At the DFT (r2SCAN) level, one impact of a neutral 15 eV Ar atom on bare (100) face of Si with tilted dimers in p(2×2) periodicity (incident along the normal, on a line that passes 1.79 Å from Si at the top and 0.84 Å from Si 1.4 Å below the top, slab at 0 K) (remark: not checked against measurements; one trajectory, not a mean; too near zero to tell its sign) shows a residual energy change ΔE (relaxed slab and departed species at rest minus unperturbed slab and free projectile) of 0.01 eV.